Calculated properties

Ge2Si9C5 [R3m] by r²SCAN → mean density of states in a window of roughly ±0.4 eV centred on EF 0.161 states/eV per atom
IrMnRuTi [F-43m] by GGA-PBEsol → mean density of states in a window of roughly ±0.4 eV centred on EF 0.688 states/eV per atom, near-EF spin polarization 69.70 %, largest single-site spin moment (m_max) 3.353 μ_B
AlGa5N4Sb2 [P3m1] by r²SCAN → mean density of states in a window of roughly ±0.4 eV centred on EF 0.180 states/eV per atom
Ga2MgRh4Zn [P4/mmm], P4/mmm site ordering, fraction of unlike pairs = 100% by GGA-PBEsol → mean density of states in a window of roughly ±0.4 eV centred on EF 0.310 states/eV per atom
Ni5PdSe2Te6 [R3m], (0001) in-plane biaxial strain of +1% by GGA-PBEsol → mean density of states in a window of roughly ±0.4 eV centred on EF 0.609 states/eV per atom, ΔE vs. the undeformed cell 1.340 meV atom⁻¹, mean in-plane stress (negative in compression) 1.125 GPa
BiPd2Y [Fm-3m] by GGA-PBEsol → mean density of states in a window of roughly ±0.4 eV centred on EF 0.341 states/eV per atom
Al3Nb2Ni [P63/mmc], (10-10) in-plane biaxial strain of -1.2% by GGA-PBEsol → mean density of states in a window of roughly ±0.4 eV centred on EF 0.460 states/eV per atom, ΔE vs. the undeformed cell 5.276 meV atom⁻¹, mean in-plane stress (negative in compression) -4.722 GPa
Bi2CoFeO8 [Cmmm] by r²SCAN (remark: doubtful) → mean density of states in a window of roughly ±0.4 eV centred on EF 0.210 states/eV per atom, near-EF spin polarization -12.66 %, largest single-site spin moment (m_max) 2.211 μ_B
O8Pt4Zn [R-3m] by GGA-PBEsol → mean density of states in a window of roughly ±0.4 eV centred on EF 0.443 states/eV per atom
Rh4AuMg3 [I41/amd], at 10 GPa by r²SCAN+rVV10 → mean density of states in a window of roughly ±0.4 eV centred on EF 0.750 states/eV per atom
Cu4Pd [P42/m], (001) in-plane biaxial strain of -2.4% by GGA-PBEsol → mean density of states in a window of roughly ±0.4 eV centred on EF 0.339 states/eV per atom, ΔE vs. the undeformed cell 7.597 meV atom⁻¹, mean in-plane stress (negative in compression) -3.990 GPa
Mo2NbO8 [C2/m] by HSE → mean density of states in a window of roughly ±0.4 eV centred on EF 0.166 states/eV per atom
Al5Cu6Ta [Cmmm], (001) in-plane biaxial strain of +2.4% by GGA-PBEsol → mean density of states in a window of roughly ±0.4 eV centred on EF 0.406 states/eV per atom, ΔE vs. the undeformed cell 2.909 meV atom⁻¹, mean in-plane stress (negative in compression) 1.401 GPa
MgScAu4Zn2 [R3m], R3m order with 50% unlike pairs by GGA-PBEsol → mean density of states in a window of roughly ±0.4 eV centred on EF 0.379 states/eV per atom, total energy with respect to the R-3m configuration with 100% unlike-atom pairs 32.95 meV atom⁻¹
AlIrTaTc [P4/nmm] by r²SCAN (remark: doubtful) → mean density of states in a window of roughly ±0.4 eV centred on EF 0.244 states/eV per atom
C2Ga2MnV3 [P-3m1], P-3m1 site ordering, fraction of unlike pairs = 0% by r²SCAN → mean density of states in a window of roughly ±0.4 eV centred on EF 0.524 states/eV per atom, near-EF spin polarization -9.17 %, largest single-site spin moment (m_max) 2.675 μ_B, total-energy difference E − E(ordered P3m1) -6.233 meV atom⁻¹
BC3Ir2 [Fmm2] by LDA → mean density of states in a window of roughly ±0.4 eV centred on EF 0.237 states/eV per atom
GaAl2B5N8 [P3m1] by rVV10 → mean density of states in a window of roughly ±0.4 eV centred on EF 0.094 states/eV per atom
Al6CoCu4Fe [Amm2] by r²SCAN → mean density of states in a window of roughly ±0.4 eV centred on EF 0.403 states/eV per atom
Fe2Mn [C2/m], +3% uniaxial strain along [010] by HSE03 → mean density of states in a window of roughly ±0.4 eV centred on EF 0.459 states/eV per atom, largest single-site spin moment (m_max) 3.418 μ_B
Fe8MnNi3 [Pmmm] by MS1 → mean density of states in a window of roughly ±0.4 eV centred on EF 0.675 states/eV per atom, near-EF spin polarization -43.07 %, largest single-site spin moment (m_max) 3.437 μ_B
S8Ta2VZr [P2/m] by HSE06+D3(BJ) → mean density of states in a window of roughly ±0.4 eV centred on EF 0.176 states/eV per atom, near-EF spin polarization -3.79 %, largest single-site spin moment (m_max) 1.786 μ_B
Al3GeIr4Rh4Zn4 [P-42m] by GGA-PBEsol → mean density of states in a window of roughly ±0.4 eV centred on EF 0.236 states/eV per atom
AlIn5N3Sb3 [Amm2] by r²SCAN → mean density of states in a window of roughly ±0.4 eV centred on EF 0.276 states/eV per atom